According to HSE, B occupying a lattice site of Si with additional H near the interface between a film of SiO<sub>2</sub> and its Si(001) substrate (3.7 Å into the Si from interface 1) (remark: one site in one model; the passivant doesn't stay bonded at the defect; its depth differs with its charge; this method missed its lab check) has an isotropic Si-29 hyperfine coupling of the atom with the most spin (charge state -1) of -178.5 MHz.